Simulation summary

When the (101) MnCo₅ surface in P4/mmm (9.5 Å thick) is calculated with PBEsol (remark: doubtful), the total magnetic moment per atom is 1.2 μB per atom.